Simulation summary

Compound	Space group	Method	Remark	Result
Ba3V2O8(01-12) with an Ir2P(100) overlayer, coincidence cell 2	-	r2SCAN+rVV10 with HSE06 band edges	this method failed a lab check: a barrier's change between two metals on one substrate	n-type barrier height 1.85 eV; p-type barrier height 3.49 eV
Fm-3m CsH(111) on I4/mmm Bi2O2Se(101)	-	r2SCAN+rVV10 with HSE06 band edges	-	valence band discontinuity ΔEv (positive if higher in CsH) -0.572 eV; conduction band discontinuity ΔEc (positive if higher in CsH) 1.70 eV
YTaO4(001) with a Rh(100) overlayer	-	r2SCAN+rVV10 with HSE06 band edges	this method failed a lab check: a barrier's change between two metals on one substrate	n-type barrier height 1.68 eV; p-type barrier height 3.95 eV
NdSe(100) deposited on TiSe(10-10)	-	r2SCAN+rVV10	-	work of separation 1.01 J m⁻²; shortest nearest-neighbor distance across the interface 2.93 Å; contact potential Vc -1.48 eV
BaMg2P2(0001)/GaP(111)A heterojunction, coincidence cell 3	-	r2SCAN+rVV10 with HSE06 band edges	-	valence band discontinuity ΔEv (positive if higher in BaMg2P2) -0.652 eV; conduction band discontinuity ΔEc (positive if higher in BaMg2P2) -1.11 eV
Na2O(111)/TiO2(110) (P42/mnm) heterojunction	-	r2SCAN+rVV10 with HSE06 band edges	-	valence band discontinuity ΔEv (positive if higher in Na2O) 2.11 eV; conduction band discontinuity ΔEc (positive if higher in Na2O) 2.32 eV
Fm-3m Na2S(111) on I4/mmm Ba2SnO4(001)	-	r2SCAN+rVV10 with HSE06 band edges	-	valence band discontinuity ΔEv (positive if higher in Na2S) 0.131 eV; conduction band discontinuity ΔEc (positive if higher in Na2S) -0.705 eV
MoCoB	Pnma	DFT (r2SCAN)	-	shear modulus 195 GPa; Young's modulus 489 GPa
CdTe(110) deposited on Ag2BaGeS4(001)	-	r2SCAN+rVV10	-	work of separation 0.405 J m⁻²; shortest nearest-neighbor distance across the interface 2.65 Å; interfacial dipole 0.103 eV
CoSi2/InAlAs2(001) stack	-	r2SCAN with HSE06 band edges	this method failed a lab check: a barrier's change between two contacts on one III–V crystal; this method failed a lab check: a barrier's change between two nitrides or other such compounds on Si or Ge	n-type barrier height 0.563 eV; p-type barrier height 0.797 eV
Pm-3m SrTiO3(100) on F-43m GaSb(100)	-	r2SCAN+rVV10 with HSE06 band edges	-	valence band discontinuity ΔEv (positive if higher in SrTiO3) -3.43 eV; conduction band discontinuity ΔEc (positive if higher in SrTiO3) -0.711 eV
Tm/BeTe(110) stack	-	DFT (r2SCAN)	-	interfacial energy per unit area (γ_int) -2.35 J m⁻²
Rh(111) on SrMoO4(001) (scheelite structure)	-	r2SCAN+rVV10	this method failed a lab check: a work of adhesion's change between two substrates	work of separation 0.930 J m⁻²; adhesion work (no more than twice the surface energy of the metal) 0.932 J m⁻²; wetting angle 131 degrees
HfSe3(10-1) deposited on TiNiSn(110)	-	r2SCAN+rVV10	-	work of separation 1.96 J m⁻²; shortest nearest-neighbor distance across the interface 2.29 Å; interfacial dipole 0.938 eV
YN(100) deposited on WSe2(0001)	-	r2SCAN+rVV10	-	work of separation 0.520 J m⁻²; shortest nearest-neighbor distance across the interface 3.22 Å; interfacial dipole -0.766 eV
HfSnO4	Cmmm	hybrid DFT (HSE06)	-	theoretical band gap Eg 4.12 eV